Q: What does DFT-PBEsol give for Pb$_2$HfSnO$_6$ (space group Pmm2, No. 25)?
A: The electron effective mass m* is 0.34 m0.

Q: What does DFT-PBE give for InAlO3 (space group R3c) (+1% biaxial strain in the (10-10) plane)?
A: The electron effective mass m* is 0.27 m0.

Q: What does MS2 give for lead zirconate (space group P4mm, No. 99) (same cell size and shape as PbTiO$_3$)?
A: The electron effective mass m* is 0.28 m0.

Q: What does DFT-PBEsol give for NaYSi$_2$O$_6$ (space group P4/mmm, No. 123)?
A: The electron effective mass m* is 0.41 m0.

Task: estimate the DFT-PBEsol result for CdZn3S4 (space group P3m1).
Answer: electron effective mass m* 0.16 m0

Task: estimate the DFT-PBE result for Mg$_3$Zn$_4$O$_7$ (space group R3m, No. 160).
Answer: electron effective mass m* 0.25 m0

Q: What does optB88-vdW give for Li$_2$TaNbO$_6$ (space group R3, No. 146) (uniaxial [0001] strain of -3%) (remark: doubtful)?
A: The electron effective mass m* is 1.55 m0.

Task: estimate the PBE+D3 result for LaCuSTe (space group P2$_1$/c, No. 14) (biaxial ε$_∥$ = +0.75%, (010) plane).
Answer: electron effective mass m* 0.27 m0

Q: What does DFT (LDA) give for ordered Mg$_{0.5}$Zn$_{0.5}$Cl$_2$ (space group P2/m, No. 10)?
A: The electron effective mass m* is 0.43 m0.

Task: estimate the DFT-PBE result for SrIn2S4 (space group Cccm) (+3% shear strain between [010] and [100]).
Answer: electron effective mass m* 0.27 m0

Q: What does SCAN give for LaYSc2O6 (space group Pm) (at 4.5 GPa) (remark: doubtful)?
A: The electron effective mass m* is 1.07 m0.

Q: What does DFT-PBE give for CsGeI$_2$Br (space group Pmmm, No. 47) (uniaxially strained by +2% along [100], zero transverse strain) (remark: doubtful)?
A: The electron effective mass m* is 0.21 m0.